First-principles data

Q: What does HSE06 give for the gallium–zinc complex (Ga_As–Zn_Ga) in zincblende gallium arsenide (charge 0, spin 1/2, about Cs symmetry, nucleus: Ga with 4 As at 2.45 to 2.46 Å, 6.16 Å from the atom with the most spin, mean of 2 alike) (remark: probably depends on the cell's size; the isotropic part lacks core polarization)?
A: The ⁶⁹Ga A-tensor eigenvalue of least magnitude is 4.77 MHz, the ⁶⁹Ga principal hyperfine coupling constant (second largest in magnitude) is 5.49 MHz and the ⁶⁹Ga A-tensor eigenvalue of largest magnitude is 23.2 MHz.